[PW91] Ti₂PBr [#187] (remark: doubtful: it includes the strain energy of another functional's geometry): formation energy per atom = -0.88 eV/atom
[r²SCAN+rVV10] Ti₂ZrHfN₄ [#10], m/n superlattice, m = 2, n = 2 (remark: doubtful: it includes the strain energy of another functional's geometry): formation energy per atom = -2.03 eV/atom
[PBEsol] ZnCdO₂ [#115] (remark: doubtful: it includes the strain energy of another functional's geometry): formation energy per atom = -1.20 eV/atom
[LDA] NiPtCo [#156] (remark: doubtful: it includes the strain energy of another functional's geometry): formation energy per atom = 0.05 eV/atom